Calculated properties

perovskite SrTiO3 with 1 Sr vacancy and 1 O vacancy in 4 formula units (lowest arrangement found, stress-free) was studied in HSE06 on r²SCAN+rVV10 geometries (remark: not checked against measurements), where its energy relative to 0.75 perovskite SrTiO3 + 0.25 rutile TiO2 equals 454.5 meV per formula unit.